r2SCAN+rVV10 gives LiIn2NbO6 (R3) a net magnetic moment μ of 0.00 μB per atom.
r2SCAN+rVV10 gives half-Heusler RhThSb a net magnetic moment μ of 0.00 μB per atom.
DFT-r2SCAN predicts that cubic Ca3AsN (Im-3) has a net magnetic moment μ of 0.00 μB per atom.
DFT-r2SCAN predicts that Cu2Sb-type manganese aluminum germanide (P4/nmm) has a net magnetic moment μ of 0.80 μB per atom. When it is measured, the saturation moment per atom is 0.567 μB (Cu2Sb type).
r2SCAN+rVV10 predicts that trigonal CaBa2F6 (P-3) has a net magnetic moment μ of 0.00 μB per atom.
r2SCAN+rVV10 predicts that fluorite-type In2Au has a net magnetic moment μ of 0.00 μB per atom.
r2SCAN+rVV10 predicts that monoclinic OsPBr (P2_1/c) has a net magnetic moment μ of 0.00 μB per atom.
DFT-r2SCAN predicts that Na3WO4Cl (P4/nmm) has a net magnetic moment μ of 0.00 μB per atom.
r2SCAN+D4 gives trigonal PtTeS (P3m1) a net magnetic moment μ of 0.00 μB per atom.
DFT-r2SCAN predicts that Th2AsTe2 (Cmcm) has a net magnetic moment μ of 0.00 μB per atom.
DFT-r2SCAN gives rhombohedral ordered Sr0.5Ca0.5HgO2 (R-3m) a net magnetic moment μ of 0.00 μB per atom.
DFT-r2SCAN gives orthorhombic Bi3Ni4Sb (Pmm2) a net magnetic moment μ of 0.00 μB per atom.